DFT results

triclinic LiLa₂VO₆ (lithium lanthanum vanadium oxide) [P1̄, triclinic], at 600 K
functional: DFT (r2SCAN)
median free path ℓ of the phonons that carry heat: 7.5 nm
median speed of heat-carrying phonons: 2.7 km s⁻¹
median heat-carrier lifetime: 2.9 ps

trigonal Sr₃Al₂MoO₉ (strontium aluminum molybdenum oxide) [P3̄m1, trigonal], at 600 K
functional: DFT (r2SCAN)
median free path ℓ of the phonons that carry heat: 5.9 nm
median speed of heat-carrying phonons: 3.7 km s⁻¹
median heat-carrier lifetime: 2.1 ps

orthorhombic HgCd₃S₄ (mercury cadmium sulfide) [Pmn2₁, orthorhombic], at 300 K
functional: r2SCAN+rVV10
median free path ℓ of the phonons that carry heat: 15 nm
median speed of heat-carrying phonons: 1.4 km s⁻¹
median heat-carrier lifetime: 11 ps

monoclinic BaCrTeO₆ [C2, monoclinic], at 300 K
functional: DFT (r2SCAN)
median free path ℓ of the phonons that carry heat: 17 nm
median speed of heat-carrying phonons: 2.8 km s⁻¹
median heat-carrier lifetime: 7.0 ps

tetragonal RuAl₂ intermetallic [I4/mmm, tetragonal], at 300 K
functional: DFT (r2SCAN)
median free path ℓ of the phonons that carry heat: 28 nm
median speed of heat-carrying phonons: 3.6 km s⁻¹
median heat-carrier lifetime: 7.5 ps

SrCaF2 [R-3m], at 300 K
functional: DFT (r2SCAN)
median free path ℓ of the phonons that carry heat: 24 nm
median speed of heat-carrying phonons: 2.6 km s⁻¹
median heat-carrier lifetime: 8.9 ps

hexagonal KAs₄O₆I [P6/mmm, hexagonal], at 300 K
functional: r2SCAN+rVV10
median free path ℓ of the phonons that carry heat: 5.5 nm
median speed of heat-carrying phonons: 3.0 km s⁻¹
median heat-carrier lifetime: 2.1 ps

tetragonal FeIn(AsO₄)₂ [I4̄m2, tetragonal], at 600 K
functional: r2SCAN+U
median free path ℓ of the phonons that carry heat: 4.2 nm
median speed of heat-carrying phonons: 2.7 km s⁻¹
median heat-carrier lifetime: 1.1 ps

monoclinic Cs₂Ag₂ThSe₄ (cesium silver thorium selenide) [C2/m, monoclinic], at 300 K
functional: r2SCAN+rVV10
median free path ℓ of the phonons that carry heat: 19 nm
median speed of heat-carrying phonons: 1.5 km s⁻¹
median heat-carrier lifetime: 13 ps

AlSb [F-43m], at 300 K
functional: r2SCAN+rVV10
median free path ℓ of the phonons that carry heat: 320 nm
median speed of heat-carrying phonons: 2.5 km s⁻¹
median heat-carrier lifetime: 110 ps

tetragonal FeS, at 300 K
functional: r2SCAN+rVV10
median free path ℓ of the phonons that carry heat: 41 nm
median speed of heat-carrying phonons: 2.7 km s⁻¹
median heat-carrier lifetime: 15 ps

monoclinic BaZr₂O₅ (barium zirconium oxide) [C2/m, monoclinic], at 300 K
functional: DFT (r2SCAN)
median free path ℓ of the phonons that carry heat: 2.9 nm
median speed of heat-carrying phonons: 2.5 km s⁻¹
median heat-carrier lifetime: 1.7 ps

Ca2SF2 [P-3m1], at 600 K
functional: DFT (r2SCAN)
median free path ℓ of the phonons that carry heat: 5.7 nm
median speed of heat-carrying phonons: 3.5 km s⁻¹
median heat-carrier lifetime: 1.6 ps

beta-MoSi2 [P6222], at 600 K
functional: DFT (r2SCAN)
median free path ℓ of the phonons that carry heat: 19 nm
median speed of heat-carrying phonons: 4.4 km s⁻¹
median heat-carrier lifetime: 4.3 ps

Sr2CoUO6 [P21/c], at 300 K
functional: r2SCAN+U
median free path ℓ of the phonons that carry heat: 21 nm
median speed of heat-carrying phonons: 2.6 km s⁻¹
median heat-carrier lifetime: 7.5 ps

trigonal Cu₂ScCrO₄ (copper scandium chromium oxide) [P3̄m1, trigonal], at 600 K
functional: r2SCAN+U
median free path ℓ of the phonons that carry heat: 31 nm
median speed of heat-carrying phonons: 3.9 km s⁻¹
median heat-carrier lifetime: 7.1 ps